First-principles data

Task: estimate the GGA-PBEsol result for ZrNb$_2$MoB$_4$ (space group C2/m, #12).
Answer: volume 12.2 Å³ per atom